Calculated properties

TMS-functionalized α-cristobalite SiO₂(101) with 2.4 O-TMS and 2.4 OH per nm², surface O atom (bonded to Si, and to Si of the adsorbate; 3.3 Å below the adsorbate-free surface's top heavy atom) beside the adsorbed product of the step O-H* + SiMe3(NMe2) → O-SiMe3* + HNMe2, coverage 0.61 × 10¹⁴ cm⁻²; PBEsol ΔSCF on r²SCAN+rVV10 geometries (remark: its lab check passed, but had no case like this; one of several forms of this termination; the product may have lower forms); O 1s binding energy (referenced to the vacuum level of the adsorbate-free surface, calibrated to one measured line) 536.64 eV; oxygen 1s core-electron binding energy shift (ΔCEBE) from the same level in the substrate -0.59 eV